Computed values

calcium copper arsenide CaCuAs (P6̄2m), (101̄0) face, 11.7 Å film
functional: HSE06 hybrid DFT
electron affinity: 2.2 eV

Co-Ni-Al compound Co₂NiAl (R3m), (112̄0) face, 6.4 Å film
functional: DFT (PBEsol)
E_surf: 2.2 J/m2